[r2SCAN] LaPd₆Sb₄ (P-6m2, #187): E_form = -0.63 eV atom⁻¹
[r2SCAN] WAl5 (R-3c): E_form = -0.17 eV atom⁻¹
[r2SCAN] Ni14CuAs (Amm2): E_form = 0.01 eV atom⁻¹
[r2SCAN] SrLaGe3 (Cmcm): E_form = -0.69 eV atom⁻¹
[r2SCAN] BaPd (Pnma): E_form = -0.56 eV atom⁻¹
[r2SCAN] Sr₃Rh₄Sb₄ (I-43m, #217): E_form = -0.79 eV atom⁻¹
[r2SCAN] Ca₂AuP (Fm-3m, #225): E_form = -1.04 eV atom⁻¹
[r2SCAN] ordered Hf₁.₅Zr₀.₅Mn (P4/mmm, #123): E_form = 0.01 eV atom⁻¹